crystal	symmetry	method	order–disorder transition temperature from an MLIP-based cluster expansion scaled to DFT [K]	DFT-scaled temperature for complete loss of chemical long-range order from an MLIP cluster expansion (CE) [K]	antisite fraction at 1000 K (MLIP cluster expansion scaled to DFT) [%]	energy of ordering from an MLFF-trained cluster expansion scaled to density functional theory [meV atom⁻¹]
Tc3Pt	P63/mmc	PET-MAD scaled to r2SCAN, in a cluster expansion on structures that the potential relaxed and DFT didn't	3270	3350	0.0	160